Simulation summary

Within HSE06, a Si atom (bonded to 1 H at 1.50 Å, 1 O at 1.74 Å and 3 Si at 2.39 to 2.50 Å; bonded to the added H; 0.8 Å into the Si from the interface) at interstitial H (charge -1; at the interface) in a stack of SiO2 on Si(001) (model 2) (remark: one small model of the interface) is found to have a ground-state intrinsic atomic orbital (IAO) charge on the silicon atom of 0.51 e.